First-principles data

[r2SCAN ΔSCF on r2SCAN+rVV10 geometries] bare Mo(110), N atom (bonded to 2 C and Ta; one of 2 alike) of intact adsorbed Ta(NMe2)5, coverage 0.89 per nm² (remark: not checked against measurements; partly dissociated, with a bond stretched by over 18%; at best metastable, as a reacted form is lower): initial-state part of the N 1s shift (relative to N bonded to 2 C and Ta in gaseous Ta(NMe2)5, a mean over 5 such atoms, after adding the adsorbate-free surface's work function) = 1.49 eV
[r2SCAN ΔSCF on r2SCAN+rVV10 geometries] clean, distorted cubic TaN(100) surface, N atom (bonded to 2 C and Sn; N-C 1.45 Å, N-Sn 2.07 Å) of intact adsorbed Sn(NMe2)4, θ = 0.65 nm⁻² (remark: its lab check passed, but had no case like this; the thin slab distorts; the surface is metastable, as it has a lower form; the slab is probably too thin, so it may be 0.4 eV off; at best metastable, as a reacted form is lower): initial-state part of the N 1s shift (relative to the substrate's own line) = -1.04 eV